PBEsol predicts that orthorhombic Cs2PdH3Cl in No. 38 has a me* of 0.41 m0.

LDA predicts that rhombohedral ordered Sr0.25Ca0.75S in No. 166 has a me* of 0.37 m0.

v2-sregTM gives hexagonal NaGeAs in No. 186 a me* of 0.26 m0.

PBEsol predicts that cubic Ra2MgSeO6 in No. 225 has a me* of 0.22 m0.

PBEsol gives tetragonal Y4Se3OF4 in No. 107 a me* of 0.32 m0.

optB88-vdW gives MgPbSe2 in P-3m1 a me* of 0.28 m0.

PBEsol predicts that La4N2O3 in C2/m has a me* of 1.08 m0.

MGGAC gives trigonal In4Ga2P3As3 in No. 156 a me* of 0.12 m0.